According to HISS, the (10-10) surface of MgCu2 [P63/mmc] (8.5 Å film) has a WF of 3.64 eV.

According to PBEsol, a neutral vacant Ga site in NbV₂Ga₂ [P4/mbm] (30-atom cell, chemical potentials of the pure elements) has a formation enthalpy of 3.15 eV.

According to HSE06, a (010) slab of Cu₂CdGeS₃Se [Cm] (film thickness 11.7 Å) has an ionization potential (IP) of 6.28 eV.

According to EAM (force field), a (101̄0) slab of CoPtCu₄ [P3̄m1] (film thickness 6.7 Å) has a surface energy per unit area of 2.00 J/m2.

According to r²SCAN, a (100)-cut slab of ScHfSn (thickness ≈ 8 Å, indexed as {110} in the underlying tetragonal cell, Ti substituted for the outermost Sc) has an electronic density of states near the Fermi level (within about 0.2 eV) of 0.737 states/eV per atom, a spin polarization near the Fermi level of 39.22 % and a largest on-site spin moment of 1.208 Bohr magnetons.

At the HISS level, a (101̄0) slab of Y₃Pd₂Zn [P3̄m1] (film thickness 4.3 Å) shows a WF of 2.96 eV.

At the PBEsol level, the (100) surface of YHOSe [P21/m] (5.1 Å film) shows an electron affinity (EA) of 2.89 eV.

According to r²SCAN+rVV10, a 2D sheet of NbW₂S₃Te₃ [Cm] (3L) (remark: doubtful) has a WF of 5.05 eV.

At the r²SCAN+rVV10 level, In substituting for Sn in ZnSnAsSb [Cc] (site fraction 1/8) shows a calculated HOMO-LUMO gap of 0.000 eV.

At the PBEsol level, ThPtIn [P-62m] shows a volume per atom of 22.6 Å³ per atom.

According to r²SCAN, a (112̄0) slab of VW₃CN₃ [P3m1] (film thickness 5.7 Å) has a mean NN distance of 2.042 Å, a z_max − z_min of the slab's atomic positions of 4.155 Å and a minimum atomic pair distance r_min of 1.930 Å.

At the HISS level, a 2D sheet of SnZnSSe [P3m1] (1-layer-thick film) (remark: doubtful) shows a conduction-band effective mass of 0.57 mₑ.

At the r²SCAN level, a neutral vacant Ti site (site 3 of 3) in ZrTi₅C₆ [P3̄m1] (48-atom host supercell) (remark: doubtful: the cell's symmetry or starting geometry may have kept it from a lower structure) shows an electronic density of states near the Fermi level (within about 0.4 eV) of 0.226 states/eV per atom.

At the HSEsol level, a neutral P-on-Ir antisite in La2RuIrP2O2 [P-4m2] (32-atom cell) shows an electronic density of states near the Fermi level (within about 0.4 eV) of 0.127 states/eV per atom.

According to LDA, the (100) surface of Ru2CuAl3 [P4/nmm] (6.3 Å film) has a WF of 4.88 eV.

According to PET-OMat-S (machine-learned potential), Sb substituting for Mn in MnFe2Si [Fm-3m] (1 in 8) has a substitutional energy of 2.17 eV.